Computed values

cubic Y2O3, Al-on-Y substitution (AlY), on the Y site with 6 O neighbours at a mean 2.28 Å, net spin 2 μB at charge +2 and 1 μB at charge +1 by DFT (r2SCAN) (remark: one charge would lose its carrier to a band; such values missed their lab check) -> effective phonon energy at charge +2, +2/+1 configuration coordinate 28 meV, Franck–Condon energy EFC in final charge state +1, from the ground-state geometry of initial charge state +2 0.72 eV, Huang–Rhys S of the final charge state +1 after a vertical transition at the geometry of charge state +2 17, effective phonon energy at charge +1, +2/+1 configuration coordinate 33 meV, spectral width of the emission at T = 0 K (e⁻ capture, initial q = +2) 0.41 eV
low quartz (SiO2), C-vacancy pair (CSi–VO), net spin 1 μB at charge +1 and 0 μB at charge 0, in a metastable form at charge +1 by DFT (r2SCAN) (remark: one charge is never the lowest (negative U); one vibration describes it poorly; such values missed their lab check) -> effective phonon energy at charge +1, +1/0 configuration coordinate 21 meV, Huang–Rhys S of the final charge state 0 after a vertical transition at the geometry of charge state +1 79, effective phonon energy at charge 0, +1/0 configuration coordinate 35 meV, spectral width of the emission at T = 0 K (e⁻ capture, initial q = +1) 0.51 eV
argutite (GeO2), Y-on-Ge substitution (YGe), net spin 2 μB at charge +1 and 1 μB at charge 0 by hybrid DFT (HSE06) (remark: such values missed their lab check) -> effective phonon energy at charge +1, +1/0 configuration coordinate 33 meV, Franck–Condon energy EFC in final charge state 0, from the ground-state geometry of initial charge state +1 1.26 eV, Huang–Rhys S of the final charge state 0 after a vertical transition at the geometry of charge state +1 27, effective phonon energy at charge 0, +1/0 configuration coordinate 39 meV
tetragonal TiSrO3 (space group I4/mcm), Cu-on-Ti substitution (CuTi), net spin 1 μB at charge +2 and 0 μB at charge +1 by hybrid DFT (HSE06) (remark: a lower electronic state was found; depends on the cell's size; may include a distortion of the host itself; such values missed their lab check) -> effective phonon energy at charge +2, +2/+1 configuration coordinate 31 meV, Franck–Condon energy EFC in final charge state +1, from the ground-state geometry of initial charge state +2 1.57 eV, Huang–Rhys S of the final charge state +1 after a vertical transition at the geometry of charge state +2 41, effective phonon energy at charge +1, +2/+1 configuration coordinate 34 meV, spectral width of the emission at T = 0 K (e⁻ capture, initial q = +2) 0.65 eV
monoclinic ZrO2 (space group P2_1/c), Ti-on-Zr substitution (TiZr), net spin 2 μB at charge +2 and 1 μB at charge +1 by hybrid DFT (HSE06) (remark: the same atoms are lower as another defect; such values missed their lab check) -> effective phonon energy at charge +2, +2/+1 configuration coordinate 35 meV, Franck–Condon energy EFC in final charge state +1, from the ground-state geometry of initial charge state +2 1.49 eV, Huang–Rhys S of the final charge state +1 after a vertical transition at the geometry of charge state +2 34, effective phonon energy at charge +1, +2/+1 configuration coordinate 40 meV, spectral width of the emission at T = 0 K (e⁻ capture, initial q = +2) 0.61 eV
monoclinic HfO2 (space group P21/c), Ca on Hf's site next to interstitial H, net spin 1 μB at charge +2 and 0 μB at charge +1 by DD-r²SCAN (remark: the same atoms are lower as another defect; such values missed their lab check) -> effective phonon energy at charge +2, +2/+1 configuration coordinate 26 meV, Franck–Condon energy EFC in final charge state +1, from the ground-state geometry of initial charge state +2 1.38 eV, Huang–Rhys S of the final charge state +1 after a vertical transition at the geometry of charge state +2 42, effective phonon energy at charge +1, +2/+1 configuration coordinate 29 meV, spectral width of the emission at T = 0 K (e⁻ capture, initial q = +2) 0.55 eV
rhombohedral AlLaO3 (space group R-3c), Al monovacancy (VAl), net spin 1 μB at charge 0 and 0 μB at charge -1 by DFT (r2SCAN) (remark: the same atoms are lower as another defect; one charge is never the lowest (negative U); the spin is unsure; such values missed their lab check) -> effective phonon energy at charge 0, 0/-1 configuration coordinate 19 meV, Franck–Condon energy EFC in final charge state -1, from the ground-state geometry of initial charge state 0 1.30 eV, Huang–Rhys S of the final charge state -1 after a vertical transition at the geometry of charge state 0 41, effective phonon energy at charge -1, 0/-1 configuration coordinate 27 meV, spectral width of the emission at T = 0 K (e⁻ capture, initial q = 0) 0.49 eV
rutile SnO2, Cu-on-Sn substitution (CuSn), net spin 3 μB at charge 0 and 2 μB at charge -1 by DFT (r2SCAN) (remark: the spin is unsure; such values missed their lab check) -> effective phonon energy at charge 0, 0/-1 configuration coordinate 27 meV, Franck–Condon energy EFC in final charge state -1, from the ground-state geometry of initial charge state 0 0.36 eV, Huang–Rhys S of the final charge state -1 after a vertical transition at the geometry of charge state 0 5.7, effective phonon energy at charge -1, 0/-1 configuration coordinate 37 meV, spectral width of the emission at T = 0 K (e⁻ capture, initial q = 0) 0.38 eV
zinc-blende InP (space group F-43m), Na on In's site, net spin 0 μB at charge 0 and 1 μB at charge -1 by DFT (r2SCAN) (remark: the spin is unsure; one vibration describes it poorly; one charge would lose its carrier to a band; such values missed their lab check) -> effective phonon energy at charge 0, 0/-1 configuration coordinate 29 meV, effective phonon energy at charge -1, 0/-1 configuration coordinate 22 meV
AlN, native N interstitial (N_i), net spin 1 μB at charge +2 and 2 μB at charge +1 by DFT (r2SCAN) (remark: one charge would lose its carrier to a band; such values missed their lab check) -> effective phonon energy at charge +2, +2/+1 configuration coordinate 38 meV, Franck–Condon energy EFC in final charge state +1, from the ground-state geometry of initial charge state +2 1.10 eV, Huang–Rhys S of the final charge state +1 after a vertical transition at the geometry of charge state +2 18, effective phonon energy at charge +1, +2/+1 configuration coordinate 57 meV, spectral width of the emission at T = 0 K (e⁻ capture, initial q = +2) 0.65 eV
wurtzite ZnO (space group P63mc), Se on O's site, net spin 0 μB at charge +2 and 1 μB at charge +1 by DD-r²SCAN (remark: one vibration describes it poorly; such values missed their lab check) -> effective phonon energy at charge +2, +2/+1 configuration coordinate 42 meV, effective phonon energy at charge +1, +2/+1 configuration coordinate 30 meV
Ge, Al-Al pair (AlGe–AlGe), net spin 1 μB at charge -1 and 0 μB at charge -2 by hybrid DFT (HSE06) (remark: the pair isn't bound at some charges; such values missed their lab check) -> effective phonon energy at charge -1, -1/-2 configuration coordinate 17 meV, Franck–Condon energy EFC in final charge state -2, from the ground-state geometry of initial charge state -1 0.16 eV, Huang–Rhys S of the final charge state -2 after a vertical transition at the geometry of charge state -1 8.0, effective phonon energy at charge -2, -1/-2 configuration coordinate 20 meV, spectral width of the emission at T = 0 K (e⁻ capture, initial q = -1) 0.13 eV
β-Ga2O3 (space group C2/m), Zn-H pair (Zn_Ga–H_i), on the Ga site with 4 O neighbours at a mean 1.84 Å, net spin 1 μB at charge +1 and 0 μB at charge 0 by DFT (r2SCAN) (remark: such values missed their lab check) -> effective phonon energy at charge +1, +1/0 configuration coordinate 27 meV, Franck–Condon energy EFC in final charge state 0, from the ground-state geometry of initial charge state +1 0.87 eV, Huang–Rhys S of the final charge state 0 after a vertical transition at the geometry of charge state +1 18, effective phonon energy at charge 0, +1/0 configuration coordinate 40 meV, spectral width of the emission at T = 0 K (e⁻ capture, initial q = +1) 0.57 eV
monoclinic ZnGaInO4 (space group P2/m), Li-N pair (LiZn–NO), with its cations ordered, on the O site with 2 Ga + 2 Zn neighbours at a mean 2.03 Å, net spin 1 μB at charge +1 and 0 μB at charge 0 by DFT (r2SCAN) (remark: one charge is never the lowest (negative U); the spin is unsure; such values missed their lab check) -> effective phonon energy at charge +1, +1/0 configuration coordinate 31 meV, Franck–Condon energy EFC in final charge state 0, from the ground-state geometry of initial charge state +1 1.29 eV, Huang–Rhys S of the final charge state 0 after a vertical transition at the geometry of charge state +1 39, effective phonon energy at charge 0, +1/0 configuration coordinate 29 meV
θ-Al2O3 (space group C2/m), vacancy of Al, on the Al site with 4 O neighbours at a mean 1.77 Å, net spin 3 μB at charge +2 and 2 μB at charge +1 by HISS (remark: the same atoms are lower as another defect; the spin is unsure; such values missed their lab check) -> effective phonon energy at charge +2, +2/+1 configuration coordinate 52 meV, Franck–Condon energy EFC in final charge state +1, from the ground-state geometry of initial charge state +2 1.85 eV, Huang–Rhys S of the final charge state +1 after a vertical transition at the geometry of charge state +2 30, effective phonon energy at charge +1, +2/+1 configuration coordinate 56 meV, spectral width of the emission at T = 0 K (e⁻ capture, initial q = +2) 0.86 eV
GaAs, Na-on-Ga substitution (NaGa), net spin 1 μB at charge -1 and 0 μB at charge -2 by DFT (r2SCAN) (remark: such values missed their lab check) -> effective phonon energy at charge -1, -1/-2 configuration coordinate 8 meV, Franck–Condon energy EFC in final charge state -2, from the ground-state geometry of initial charge state -1 0.19 eV, Huang–Rhys S of the final charge state -2 after a vertical transition at the geometry of charge state -1 18, effective phonon energy at charge -2, -1/-2 configuration coordinate 10 meV, spectral width of the emission at T = 0 K (e⁻ capture, initial q = -1) 0.10 eV